formula	system	functional	remark	log10 reaction rate (s⁻¹ per free site, from gas, 1 Torr, 25 °C)	log10 reaction rate (s⁻¹ per free site, from gas, 1 Torr, 250 °C)	log10 reaction rate (s⁻¹ per free site, from gas, 1 Torr, 600 °C)	log base 10 of the per-second reaction rate constant of the adsorbed species at 25 °C	log base 10 of the per-second reaction rate constant of the adsorbed species at 250 °C	log base 10 of the per-second reaction rate constant of the adsorbed species at 600 °C
α-quartz SiO2(0001) with 9.7 F per nm²	etch step (*O)SiF3 + CF2(g) → SiF3-CF2-*O (CF2 inserting into the Si-O back bond; once the site has reacted with 1 HF), 1.44 nm² cell	transition-state theory on r2SCAN+rVV10	this method missed its lab check on barriers	-15.2	-8.6	-4.9	-8.7	-0.8	3.4
F-Si(100) surface (2×1, 1 F on each dimer atom)	etch step (*O)(*Si)(*SiF)SiF + HF(g) → (*O)(*Si)SiF2 + *SiHF (HF breaking the Si-Si dimer bond; O inserted in one of its back bonds), 1.18 nm² cell	transition-state theory on HSE06-D3(BJ)//r2SCAN+rVV10	r2SCAN+rVV10 missed its lab check on barriers	-18.7	-9.3	-4.2	-13.8	-2.8	3.0